{"compound": "initially unpassivated copper (110) surface with sulfur adsorbed to an areal density of 11.2 atoms/nm²", "system": "0.72 nm² surface cell", "method": "r2SCAN+rVV10", "remark": "a rebuilt layer, which a real surface needn't reach; from a provisional projection", "initial-state average ICOHP of the back bonds to Cu left unbroken, for surface Cu that gains 2 added S neighbours [eV]": -0.86, "post-modification mean ICOHP of surviving Cu-Cu back bonds at surface Cu bonded to 2 added S [eV]": -0.75}